Simulation summary

With r²SCAN+rVV10 with HSE06 band edges, we obtain for La3TaO7(110)/SnSb2Te4(0001) a VBO (film − the substrate) of -1.42 eV and a CBO (film − the substrate) of 3.29 eV.
With a dielectric-dependent hybrid + spin-orbit coupling, we obtain for the β-Al1.5Ga0.5O3–β-Al0.5Ga1.5O3 heterointerface on β-Al0.5Ga1.5O3(010) (remark: this method failed a lab check: barrier for holes) a VBO (first layer − the second layer) of -0.192 eV.
With r²SCAN+rVV10, we obtain for Cmcm SrSn(001) on I4/mcm CuAl2(101) an interfacial work of separation of 1.41 J/m², a shortest distance across the interface of 2.70 Å and a contact potential difference Φ(film) − Φ(substrate) of -1.22 eV.
With DFT-r2SCAN, we obtain for SiO2 (space group I-42d) a misfit strain for the best symmetry-preserving match to Si(001) of 10.0 %, an area of the smallest cell lattice-matched to silicon (001) to within 2% of 119 Å², an epitaxial strain on Si(001) (best simple symmetry-preserving lattice match) of 10.0 % and a misfit strain for the best simple lattice match to Si(001) of 8.0 %.
With r²SCAN+rVV10, we obtain for the Au(001)/NbN(110) interface an interfacial distance of 2.01 Å.
Calculations on the Ta2B(001)/Au(100) interface with r²SCAN+rVV10 yield an interfacial work of separation of 4.38 J/m², a shortest distance across the interface of 2.74 Å and a contact potential difference Φ(film) − Φ(substrate) of -0.157 eV.
Calculations on CuInTe2(110)/trigonal SiO2(01-11) with r²SCAN+rVV10 with HSE06 band edges yield a VBO (film − the substrate) of 3.42 eV and a CBO (film − the substrate) of -3.61 eV.
Calculations on the ScAlN2(110) [wurtzite (10-10)]/SrY2O4(001) interface, coincidence cell 2 with r²SCAN+rVV10 yield an interfacial work of separation of 1.83 J/m², a shortest distance across the interface of 1.80 Å and an interface dipole of -0.119 eV.